Q: What does DFT-PBEsol give for Ag2CoSn [Pm] (spins ferromagnetic)?
A: The volume is 16.4 Å³ per atom.

Q: What does PET-MAD-S 1.6+D3(BJ) (machine-learned potential) give for Ba2SnPbO6 [Fm-3m] (+2% biaxial strain in the (001) plane)?
A: The volume is 15.3 Å³ per atom.

Task: estimate the DFT-PBEsol result for Hf$_{7}$CN$_{6}$ [R$\bar{3}$m].
Answer: volume 11.5 Å³ per atom

Task: estimate the DFT-PBE result for Ru2Co3Al5 [P-6m2].
Answer: volume 13.7 Å³ per atom

Task: estimate the rigid-ion Morse (force field) result for MgCoO$_{2}$ [Pmc2$_{1}$] ((001)-plane biaxial strain: -0.75%).
Answer: volume 12.0 Å³ per atom

Q: What does MACE-MPA-0 (machine-learned potential) give for TaRu$_{2}$Ag [Fm$\bar{3}$m] (pressure: 20 GPa)?
A: The volume is 14.6 Å³ per atom.

Q: What does MACE-MPA-0 (machine-learned potential) give for Na$_{3}$SbAs$_{2}$Cl$_{2}$ [Fmm2] (pressure: 4.5 GPa) (remark: doubtful: it relaxed to a cell whose proportions differ from the given one's by over 8%)?
A: The volume is 22.1 Å³ per atom.

Task: estimate the PET-OMAD-S (machine-learned potential) result for HfSi5C6 [P3m1].
Answer: volume 11.2 Å³ per atom